Computed values

Calculations on monoclinic La4RhIrSe2 [No. 10] with r2SCAN+rVV10 yield an Im ε_inter at ħω = 0.5 eV of 5.4, an Im ε_inter at ħω = 0.75 eV of 6.6, an Im ε_inter at ħω = 1 eV of 7.7, an Im ε_inter at ħω = 1.25 eV of 3.7, an Im ε_inter at ħω = 1.5 eV of 8.2 and an Im ε_inter at ħω = 2 eV of 8.1.
With r2SCAN+U, we obtain for rhombohedral Cs2MnSn3O8 [No. 160] an average electron effective mass of 0.40 mₑ.